[PBE0-D3(BJ)//ωB97X-D3(BJ)] the gas-phase dissociative electron attachment e⁻ + NBr2 → NBr + Br⁻ (remark: not checked against measurements): reaction threshold energy from thermochemistry at 0 K = -1.65 eV
[r2SCAN-D4//ωB97X-D3(BJ)] gas-phase dissociative ionization e⁻ + Ir(EtCp)(CO) → Ir(EtCp) + CO⁺ + 2 e⁻ (remark: not checked against measurements; a ground state's spin is unsure): reaction threshold energy from thermochemistry at 0 K = 17.15 eV
[PBE0-D3(BJ)//ωB97X-D3(BJ)] gas-phase dissociative electron attachment e⁻ + TeMe(SH) → Te(SH)⁻ + CH3 (remark: not checked against measurements): reaction threshold energy from thermochemistry at 0 K = 0.20 eV
[CCSD(T)//ωB97X-D3(BJ)] gas-phase dissociative ionization e⁻ + SiF2(OMe) → SiF(OMe)⁺ + F + 2 e⁻ (remark: not checked against measurements): reaction threshold energy from thermochemistry at 0 K = 14.02 eV
[CCSD(T)//ωB97X-D3(BJ)] capture of a free electron by vapor-phase GeF(OH)3 with dissociation to GeF(OH)2⁻ + OH (remark: not checked against measurements): reaction threshold energy from thermochemistry at 0 K = 1.69 eV
[PBE0-D3(BJ)//ωB97X-D3(BJ)] gas-phase negative ion formation via e⁻ + WHCl4 → WHCl3 + Cl⁻ (remark: not checked against measurements): reaction threshold energy from thermochemistry at 0 K = -0.57 eV
[ωB97M-V//ωB97X-D3(BJ)] gas-phase dissociative electron attachment e⁻ + Zn(CH2tBu)Cl → Zn(CH2tBu) + Cl⁻ (remark: not checked against measurements): reaction threshold energy from thermochemistry at 0 K = 1.11 eV
[CCSD(T)//ωB97X-D3(BJ)] the gas-phase ion-pair formation e⁻ + ZrCl2 → ZrCl⁺ + Cl⁻ + e⁻ (remark: not checked against measurements): reaction threshold energy from thermochemistry at 0 K = 8.40 eV